Computed values

We ran r2SCAN+D4 on monoclinic ordered Ba0.25Sr0.25Ca0.5AuAg in C2/m, #12 (remark: doubtful: it includes the strain energy of another functional's geometry) and found that its energy of mixing from BaCaAu2Ag2 and SrCaAu2Ag2 in the P-3m1 structure is 2.962 meV/atom.